Task: estimate the HSE06 on r2SCAN geometries result for a Zn atom (bonded to 4 O at 1.90 to 2.08 Å) in amorphous InGaZnO4 (cooled at 3 K/ps) (defect-free, quenched sample 7) (remark: such values missed their lab check; a learned potential made the glass).
Answer: C_Q(⁶⁷Zn) -24.8 MHz